DFT results

With r2SCAN+rVV10, we obtain for one Cl atom on free-standing single-layer 1H-WS<sub>2</sub> with an opposite-face S divacancy of minimal separation (position: landing site) a harmonic wavenumber of the guest with the sheet held still (highest mode) of 285 cm-1, a harmonic wavenumber of the guest with the sheet held still (2nd highest mode) of 279 cm-1 and a harmonic wavenumber of the guest with the sheet held still (3rd highest mode) of 275 cm-1.